Simulation summary

Cu (space group Fm-3m), (100) cleavage with Cd replacing Cu atoms at the fracture plane, 1 Cd per 4 primitive in-plane unit cells (planar density 3.92 × 10¹⁴ cm⁻²), electrically neutral cell, fracture plane between layers initially 1.79 Å apart | r2SCAN (remark: this method missed its lab check) | change in the relaxed work of separation per Cd atom (its segregation energy from the crystal to the new surface, negative if it embrittles): -1.06 eV | relative change in the relaxed work of separation (from the pure crystal's): -19.2 %